Calculated properties

vacancy of Se in free-standing monolayer PdSe2 (pentagonal) | rev-vdW-DF2 (remark: not checked against measurements) | charge-neutral formation energy relative to the elemental solid of Se 1.97 eV | formation energy at q = 0 under selenium-rich conditions 1.97 eV | formation energy at q = 0 under palladium-rich conditions 1.78 eV
N(CH3)2(ads) → CH3NCH2(ads) + H(ads) on Si-terminated tetragonal WSi2(112) | harmonic transition-state theory on rev-vdW-DF2 (remark: this method missed its lab check on barriers; the surface itself rearranges) | log10 of the reverse rate coefficient in s⁻¹ per surface site at 300 °C, for unit coverages of the reacting species 5.7
gas-phase addition pathway from WO2Cl2 + N2H4 to WO(NH2NH)(OH)Cl2 | PBE0-D3(BJ)//ωB97X-D3(BJ) (remark: not checked against measurements) | enthalpy change of the reaction at 298 K -68.4 kJ/mol
TiSi2 (No. 70), substitutional niobium on the silicon site, rich limits from the elemental reference phases or the onset of spontaneous vacancy formation, neglecting secondary compound phases | r2SCAN meta-GGA (remark: not checked against measurements) | E_sol(Nb), Ti-rich, μ_Nb = E_bulk(Nb) 0.64 eV | E_sol(Nb), Si-rich, μ_Nb = E_bulk(Nb) 1.43 eV
InNi2Y2 (No. 127), r2SCAN-optimized geometry | PBEsol + Boltzmann transport with a constant mean free path (remark: the same calculation in r2SCAN missed its lab check) | apparent carrier concentration from the magnitude of the mean Hall coefficient at 295 K 10.0 ×10²² cm⁻³ | Hall-effect mobility at 295 K per nm of carrier mean free path 0.415 cm2/V·s
Mg (No. 139), r2SCAN-optimized geometry | LAK (remark: in the main functional it relaxed into a higher symmetry; the lattice has imaginary phonons at 295 K in one or more functionals) | product of bulk resistivity and electron mean free path for current along a, with constant mean free path 8.25 ×10⁻¹⁶ Ω m² | resistivity–mean free path product for transport along c, constant-λ approximation 8.26 ×10⁻¹⁶ Ω m² | resistivity times electron mean free path (same λ for all states, from the directional mean of the conductivity) 8.25 ×10⁻¹⁶ Ω m²
gaseous Ti(OiPr)3, name: triisopropoxotitanium | ωB97M-V without VV10//ωB97X-D3(BJ) | μ 1.00 D
a-InGaZnO (In:Ga:Zn = 3:1:2), In atom (bonded to 5 O; 3.72 Å from the defect) at an O vacancy holding one H (charge +1; as H on metal; the missing O was bonded to 3 In and 1 Zn; nearest metals Zn at 1.7 Å, In at 2.2 Å, In at 2.5 Å, In at 2.6 Å and In at 3.4 Å) | r2SCAN meta-GGA (remark: such values missed their lab check, which had only other elements; a learned potential made the glass; includes a lasting rearrangement of the glass) | nuclear quadrupole interaction constant C_Q(¹¹⁵In) -164 MHz | asymmetry parameter of the nuclear quadrupole interaction 0.32